formula	case	method	remark	Bader charge q of the zirconium atom [e]	Q_Bader(ligands, total) [e]	outward movement of the Zr atom [Å]	shortest Zr–surface bond length [Å]	number of bonds still linking the Zr atom to the surface
β-ZrF4(100)	top Zr atom (originally bonded to 6 F) carrying 4 hfac (the surface has 4 F fewer), 1.54 nm² cell	r2SCAN+rVV10	a state may be metastable; crowded by its periodic images	2.80	-2.71	3.96	2.14	1
β-ZrF4 (-111) surface	top Zr atom (originally bonded to 6 F) carrying 3 hfac (the surface has 3 F fewer), lateral cell area of 1.80 nm²	r2SCAN+rVV10	a state may be metastable	2.82	-2.00	1.29	2.10	3
bare monoclinic ZrO2(-111)	top Zr atom (originally bonded to 6 O) carrying 3 HCOO (the surface has 3 H on its O atoms), 1.33 nm² cell	r2SCAN+rVV10	a state may be metastable	2.72	-2.26	0.05	2.08	5